{"formula": "rock-salt CaTe", "case": "+1.5% equibiaxial strain in (110)", "xc": "PBEsol on HSE06 bands + SOC", "300 K electron mobility averaged over x, y and z [cm2/V·s]": 74.44, "mean μ_e in the strained plane at 300 K [cm2/V·s]": 74.13, "electron mobility μ_⊥ (perpendicular to the strained plane, T = 300 K) [cm2/V·s]": 75.06, "μ_p at 300 K (isotropic average) [cm2/V·s]": 68.28, "average hole mobility in the strained plane at 300 K [cm2/V·s]": 56.87, "hole mobility μ_⊥ at 300 K (perpendicular to the strain plane) [cm2/V·s]": 91.10}